First-principles data

Within r2SCAN + dilute-defect thermodynamics with r2SCAN vibrations, Si vacancy in WSi2 (space group I4/mmm) (remark: this method missed its lab check on diffusion in compounds; may not be converged with the cell's size) is found to have a lg cd at thermal equilibrium, 400 °C, stoichiometric material, cd per lattice site of -14.5, a log10 of the equilibrium defect site fraction (per lattice site) at 400 °C, 0.2 at.% Si excess of -20.6 and a log10 of the equilibrium defect site fraction (per lattice site) at 400 °C, 0.2 at.% W excess of -3.8.